Calculated properties

compound; symmetry; method; avg. Bader vol. (Zn) [Å^3]; avg. Bader vol. (H) [Å^3]; avg. Bader vol. (C) [Å^3]; avg. Bader vol. (O) [Å^3]
C20H14O10Zn; P-1; r2SCAN+rVV10; 8.7; 4.7; 9.0; 15.7